First-principles data

Crystal & Symmetry & Case & Functional & Result \\
\hline
B$_3$Hf$_6$Te$_4$ & R$\bar{3}$m & - & r2SCAN+rVV10 & cell volume per atom 20.0 A^3/atom \\
I$_3$KMg & R$\bar{3}$ & - & r2SCAN+rVV10 & net spin moment 0.00 Bohr magnetons per atom \\
ZrMoPd6 & P63/mmc & - & r²SCAN & largest atomic magnetic moment 1.82 Bohr magnetons; magnetisation μ$_{0M}$ 0.22 T; magnitude of the spin polarisation P at the Fermi energy 77 %; E(lowest non-FM order) − E(FM) 66 meV per magnetic atom \\
GeHfO$_6$Sr$_2$ & R$\bar{3}$ & - & r²SCAN & cell volume per atom 12.3 A^3/atom \\
Br$_2$IV & Cmcm & kelvin: 1200 & PBEsol+DMFT on the frontier bands at 1200 K, paramagnetic & paramagnetic gap from DMFT on the frontier bands 0.8 eV; long-time local moment m$_z$ (frontier-band DMFT, PM phase) 1.9 Bohr magnetons; instantaneous local magnetic moment along one axis from DMFT on the frontier bands 1.95 Bohr magnetons \\
Na4MnOF4 & Cm & - & r2SCAN+U & cell volume per atom 12.1 A^3/atom \\
BaNbS$_2$ & P2/c & - & r²SCAN & volumetric mass density 5.27 g/cm³; atomisation energy per atom 5.10 eV/atom \\
Na$_2$NiO$_7$P$_2$ & P$\bar{1}$ & element: Na & r²SCAN & binding energy averaged over all Na atoms in the crystal 4.38 eV/atom; average voltage for complete sodium deintercalation 4.38 V; (V$_{filled}$ − V$_{empty}$)/V$_{empty}$ for Na insertion 16.4 %; decomposition energy after full sodium extraction (negative if stable) 110 meV atom⁻¹; theoretical specific energy as a cathode material for sodium batteries 843 Wh/kg \\